crystal & symmetry & functional & min. direct gap minus Eg (optimally tuned hybrid DFT) [eV] \\
\hline
As1 Cu2 Li4 P1 & Pmn21, #31 & an optimally tuned hybrid (PBE-based, with a spin-orbit correction) & 0.42 \\